Formula, System, Functional, Remark, Result
a-SiO2 (4.1 OH/nm²), "reaction O-H* + CoCp(CO)2 → O-Co(CO)2* + CpH (CoCp(CO)2 = dicarbonyl(cyclopentadienyl)cobalt) at a full inhibitor layer of acetic acid (bound by AcOH + OH* → C2H3O2* + H2O; 3.4 per nm²), surface cell area 1.45 nm²", rev-vdW-DF2//r²SCAN+rVV10, not checked against measurements; one patch of a glass that a learned potential made; the slab has a lower form, reaction energy from the separated reactants to the adsorbed products 1.47 eV; reaction energy between isolated reactants and isolated products 1.51 eV
"amorphous Si3N4 with 4.3 NH2 and 4.3 NH per nm², carrying the product of CoCp(CO)2 → Co(C5H5)(CO)* + CO", "reaction Co(C5H5)(CO)* + H2 → CoH(C5H5)(CO)* + H* (with that H on an atom that held the fragment), 1.16 nm² cell", rev-vdW-DF2//r²SCAN+rVV10, not checked against measurements; its edge-sharing tetrahedra may be unusually reactive; one patch of a glass that a learned potential made; other bonds change too; the path runs on past a lower product; the precursor's own reaction is doubtful; the slab has a lower form, reaction energy from the separated reactants to the adsorbed products 0.12 eV
a-HfO2 (6.7 OH/nm²), "reaction [C4H9S]* + ZrCp(NMe2)3 → NMe2* + [C4H9S]Zr(C5H5)(NMe2)2 (ZrCp(NMe2)3 = (cyclopentadienyl)tris(dimethylamido)zirconium) at a full inhibitor layer of butanethiol (bound by BuSH + OH* → C4H9S* + H2O; 3.3 per nm²), less one molecule per cell,, surface cell area 1.19 nm²", optB88-vdW//r²SCAN+rVV10, not checked against measurements; one patch of a glass that a learned potential made, reaction energy between isolated reactants and isolated products 1.28 eV
"TiN (100), bare", "reaction MoO2Cl2 → MoO2Cl* + Cl* at a full inhibitor layer of methanethiol (bound by MeSH → CH3S* + ½ H2; 6.2 per nm²), surface cell area 1.78 nm²", rev-vdW-DF2//r²SCAN+rVV10, "not checked against measurements; a product has no bond to the surface, and might desorb; other bonds change too", reaction energy from the separated reactants to the adsorbed products -0.62 eV
clean Cu(111) surface, "reaction Si2Cl6 → Si2Cl5* + Cl* at a full inhibitor layer of aniline (bound by aniline → C6H6N* + ½ H2; 5.4 per nm²), less one molecule per cell,, surface cell area 1.48 nm²", r²SCAN+rVV10, "not checked against measurements; the inhibitors move aside, over an unknown barrier", reaction energy from the separated reactants to the adsorbed products 1.17 eV
a-Al2O3 (7.2 OH/nm²), "reaction SiPh(OMe)3 → SiPh(OMe)2* + OMe* (with one of the surface's OH pulled off it and onto the Si, so that the unit has no bond to the surface; SiPh(OMe)3 = trimethoxy(phenyl)silane), surface cell area 2.22 nm²", r²SCAN+rVV10, "not checked against measurements; a product has no bond to the surface, and might desorb; one patch of a glass that a learned potential made; the slab has a lower form", reaction energy from the separated reactants to the adsorbed products -1.21 eV
clean Ru(0001) surface, "reaction Ru(acac)3 → C15H20O6Ru* + H* (by C-H scission; Ru(acac)3 = tris(acetylacetonato)ruthenium) at a full inhibitor layer of (dimethylamino)trimethylsilane (bound by SiMe3(NMe2) → SiC5H14N* + ½ H2; 1.9 per nm²), surface cell area 1.57 nm²", r²SCAN+rVV10, "not checked against measurements; the inhibitors move aside, over an unknown barrier", reaction energy from the separated reactants to the adsorbed products -0.90 eV
"hydroxylated hexagonal La2O3(0001), with 10.0 OH per nm²", "reaction MoO2Cl2 → MoO2Cl* + Cl* at a full inhibitor layer of butanethiol (bound by BuSH + OH* → C4H9S* + H2O; 5.8 per nm²), 1.20 nm² cell", rev-vdW-DF2//r²SCAN+rVV10, "not checked against measurements; includes a rearrangement of the surface; other bonds change too; the slab has a lower form; the surface has many forms, and lower ones may exist", reaction energy from the separated reactants to the adsorbed products 1.21 eV